Computed values

transition-state theory on r²SCAN+rVV10 predicts that tricarbonyl(trimethylenemethane)ruthenium adsorbed on a full inhibitor layer of 1,3-diisopropylimidazol-2-ylidene (bound by IiPr → C9H15N2* + ½ H2; 1.7 per nm²), less one molecule per cell, on clean (100)-oriented TiN surface (1.78 nm² cell) (remark: not checked against measurements; with estimated vibrations) has an Arrhenius parameter E$_{a}$ of molecular desorption at 250 °C of 1.44 eV, a log10 of the prefactor of molecular desorption in s⁻¹ at 250 °C of 19.7, a base-10 logarithm of the rate constant for desorption of the intact molecule in s⁻¹ at 150 °C of 2.5, a base-10 logarithm of the rate constant for desorption of the intact molecule in s⁻¹ at 250 °C of 5.8 and a base-10 logarithm of the rate constant for desorption of the intact molecule in s⁻¹ at 350 °C of 8.0. transition-state theory on rev-vdW-DF2//r²SCAN+rVV10 predicts that MoO2Cl2 adsorbed on a full inhibitor layer of ethanol (bound by EtOH → C2H5O* + ½ H2; 6.7 per nm²), less one molecule per cell, on bare W(110) slab (1.48 nm² cell) (remark: not checked against measurements; it binds more strongly between the inhibitors; the adsorbed precursor is ionized, so this holds only at about one per cell; the reference layer relaxed to a lower form; with estimated vibrations) has an Arrhenius parameter E$_{a}$ of molecular desorption at 400 °C of 0.56 eV, a base-10 logarithm of the rate constant for desorption of the intact molecule in s⁻¹ at 250 °C of 11.0, a base-10 logarithm of the rate constant for desorption of the intact molecule in s⁻¹ at 400 °C of 12.2 and a base-10 logarithm of the rate constant for desorption of the intact molecule in s⁻¹ at 550 °C of 13.0. transition-state theory on rev-vdW-DF2//r²SCAN+rVV10 gives tetrakis(dimethylamido)hafnium adsorbed on clean (110)-oriented RuO$_{2}$ surface (1.18 nm² cell) (remark: this method missed its lab check on desorption; its electronic state is in doubt; r2SCAN+rVV10's magnetism here may be an artefact) an Arrhenius parameter E$_{a}$ of molecular desorption at 250 °C of 3.92 eV, a base-10 logarithm of the rate constant for desorption of the intact molecule in s⁻¹ at 150 °C of -22.5, a base-10 logarithm of the rate constant for desorption of the intact molecule in s⁻¹ at 250 °C of -13.5, a base-10 logarithm of the rate constant for desorption of the intact molecule in s⁻¹ at 350 °C of -7.5 and a base-10 logarithm of the rate constant for desorption of the intact molecule in s⁻¹ at 450 °C of -3.1. transition-state theory on HSE06-D3(BJ)//r²SCAN+rVV10 predicts that bis(cyclopentadienyl)ruthenium adsorbed on amorphous SiO$_{2}$ after drying, with exposed, strained Si and a free OH coverage of 1.4 per nm² (1.45 nm² cell) (remark: not checked against measurements; one patch of a glass that a learned potential made; the slab has a lower form) has an Arrhenius parameter E$_{a}$ of molecular desorption at 250 °C of 0.77 eV, a base-10 logarithm of the rate constant for desorption of the intact molecule in s⁻¹ at 150 °C of 7.1, a base-10 logarithm of the rate constant for desorption of the intact molecule in s⁻¹ at 250 °C of 8.9, a base-10 logarithm of the rate constant for desorption of the intact molecule in s⁻¹ at 350 °C of 10.1 and a base-10 logarithm of the rate constant for desorption of the intact molecule in s⁻¹ at 450 °C of 10.9. transition-state theory on HSE06-D3(BJ)//r²SCAN+rVV10 gives HfCl4 adsorbed on a full inhibitor layer of butyltrihydroxysilane (bound by Si(nBu)(OH)3 + OH* → SiC4H11O3* + H2O; 4.2 per nm²), less one molecule per cell, on a-HfO$_{2}$ with a surface OH coverage of 6.7 per nm² (1.19 nm² cell) (remark: not checked against measurements; one patch of a glass that a learned potential made; the reference layer relaxed to a lower form; with estimated vibrations) an Arrhenius parameter E$_{a}$ of molecular desorption at 250 °C of 1.70 eV, a base-10 logarithm of the rate constant for desorption of the intact molecule in s⁻¹ at 150 °C of -3.0, a base-10 logarithm of the rate constant for desorption of the intact molecule in s⁻¹ at 250 °C of 0.9 and a base-10 logarithm of the rate constant for desorption of the intact molecule in s⁻¹ at 350 °C of 3.5. transition-state theory on optB88-vdW//r²SCAN+rVV10 gives MoCl5 adsorbed on a full inhibitor layer of octylphosphonic acid (bound by OctPO3H2 → PC8H18O3* + ½ H2; 5.9 per nm²), less one molecule per cell, on bare Mo(110) slab (1.54 nm² cell) (remark: not checked against measurements; each molecule is taken to wait as the bound ion; the adsorbed precursor is ionized, so this holds only at about one per cell; the reference layer relaxed to a lower form; with estimated vibrations) an Arrhenius parameter E$_{a}$ of molecular desorption at 400 °C of 1.51 eV, a base-10 logarithm of the rate constant for desorption of the intact molecule in s⁻¹ at 250 °C of 2.3, a base-10 logarithm of the rate constant for desorption of the intact molecule in s⁻¹ at 400 °C of 5.6 and a base-10 logarithm of the rate constant for desorption of the intact molecule in s⁻¹ at 550 °C of 7.6. transition-state theory on rev-vdW-DF2//r²SCAN+rVV10 gives tricarbonyl(trimethylenemethane)ruthenium adsorbed on a full inhibitor layer of phenylphosphonic acid (bound by PhPO3H2 → PC6H6O3* + ½ H2; 1.9 per nm²), less one molecule per cell, on bare Ru(0001) slab (1.57 nm² cell) (remark: not checked against measurements; with estimated vibrations) an Arrhenius parameter E$_{a}$ of molecular desorption at 250 °C of 3.38 eV, a base-10 logarithm of the rate constant for desorption of the intact molecule in s⁻¹ at 150 °C of -22.1, a base-10 logarithm of the rate constant for desorption of the intact molecule in s⁻¹ at 250 °C of -14.4 and a base-10 logarithm of the rate constant for desorption of the intact molecule in s⁻¹ at 350 °C of -9.2. transition-state theory on rev-vdW-DF2//r²SCAN+rVV10 predicts that H2 adsorbed on amorphous WO3 with 4.1 OH per nm² (a model of tungsten's native oxide), carrying the product of Mo(PhEt)2 → Mo(PhEt)* + PhEt (1.46 nm² cell) (remark: not checked against measurements; one patch of a glass that a learned potential made; the precursor's own reaction is doubtful) has an Arrhenius parameter E$_{a}$ of molecular desorption at 250 °C of 0.01 eV, a base-10 logarithm of the rate constant for desorption of the intact molecule in s⁻¹ at 250 °C of 13.0, a base-10 logarithm of the rate constant for desorption of the intact molecule in s⁻¹ at 350 °C of 13.0 and a base-10 logarithm of the rate constant for desorption of the intact molecule in s⁻¹ at 450 °C of 13.0. transition-state theory on r²SCAN+rVV10 gives bis(acetylacetonato)dioxomolybdenum adsorbed on a full inhibitor layer of acetylacetone (enol) (bound by Hacac + OH* → C5H7O2* + H2O; 3.6 per nm²) on amorphous Al2O3 with 7.2 OH per nm² (1.11 nm² cell) (remark: not checked against measurements; crowded by its periodic images; one patch of a glass that a learned potential made; the slab has a lower form; with estimated vibrations) an Arrhenius parameter E$_{a}$ of molecular desorption at 250 °C of 0.64 eV, a log10 of the prefactor of molecular desorption in s⁻¹ at 250 °C of 18.6, a base-10 logarithm of the rate constant for desorption of the intact molecule in s⁻¹ at 150 °C of 10.9 and a base-10 logarithm of the rate constant for desorption of the intact molecule in s⁻¹ at 250 °C of 12.4.